Crystal & Symmetry & Theory & Result \\
\hline
Ba3ZnO4 & R3m & r2SCAN & ρ 5.58 g/cm^3; energy above the convex hull of competing phases 100 meV/atom; cohesive energy 4.80 eV per atom \\
Sc3ZnC & Pm-3m & r2SCAN & formation enthalpy -0.5 eV per atom \\